Calculations on tricarbonyl(1,3-cyclohexadiene)ruthenium adsorbed on a full inhibitor layer of aniline (bound by aniline → C6H6N* + ½ H2; 4.5 per nm²) on bare TiN(100) (1.78 nm² cell, gas at 10 Pa) with transition-state theory on rev-vdW-DF2//r2SCAN+rVV10 (remark: not checked against measurements; with estimated vibrations) yield a log10 of the equilibrium site occupancy (fraction of sites) by the intact molecule at 250 °C, neglecting reactions of -10.9.
With transition-state theory on optB88-vdW//r2SCAN+rVV10, we obtain for (cyclopentadienyl)tris(dimethylamido)hafnium adsorbed on a full inhibitor layer of hexanethiol (bound by HexSH → C6H13S* + ½ H2; 6.1 per nm²) on clean (110) facet of W (supercell area 1.48 nm², p_gas = 10 Pa) (remark: not checked against measurements; with estimated vibrations) a log10 of the equilibrium site occupancy (fraction of sites) by the intact molecule at 250 °C, neglecting reactions of -8.7.